Computed values

Crystal; Case; Functional; Remark; Energy to remove a neutral F atom to infinity without relaxation [eV]
fluorinated α-Al2O3(0001), with 15.3 bridging F per nm², then modified (O replaced by 2 F: 0.7 per nm²); recoil ejection of F from the surface, kick along the outward normal to the F atom, which has 1 F-Al bond to the surface and is outermost, 1.37 nm² cell at 0 K; r²SCAN; not checked against measurements; 7.04